Simulation summary

[HSE06 hybrid DFT] V_O + N near the interface of a-HfO2 on a-InGaZn4O7, in the amorphous InGaZn4O7, 0.9 Å away from interface 2 (remark: one site in one model; a metastable level; the glass itself may hold the carrier; this method missed its lab check): transition level above valence band of amorphous InGaZn4O7 (0/-1) = 1.53 eV
[HSE06 hybrid DFT] V_O + N near the interface of a-Al2O3 on a-InGaZn4O7, in the amorphous Al2O3, 0.2 Å away from interface 1 (remark: one site in one model; this method missed its lab check): transition level above valence band of amorphous InGaZn4O7 (+1/-1) = 1.25 eV